Simulation summary

Compound, System, Theory, Remark, "Base-10 logarithm of the per-site net rate in s⁻¹ at 150 °C, assuming no competing reactions", "Base-10 logarithm of the per-site net rate in s⁻¹ at 250 °C, assuming no competing reactions", "Base-10 logarithm of the per-site net rate in s⁻¹ at 350 °C, assuming no competing reactions"
amorphous SiO2 with 4.1 OH per nm², "reaction [C7H17NO2Si]H* + HfCl4 → [C7H17NO2Si]HfCl3* + HCl at a full inhibitor layer of (3-aminopropyl)triethoxysilane (bound by APTES + H* → SiC7H18NO2* + C2H6O; 1.4 per nm²), less one molecule per cell,, 1.45 nm² cell, gas at 10 Pa", transition-state theory on rev-vdW-DF2//r2SCAN+rVV10, not checked against measurements; no saddle was found; one patch of a glass that a learned potential made; the products lie above the transition state; the slab has a lower form; with estimated vibrations, -14.1, -9.0, -6.8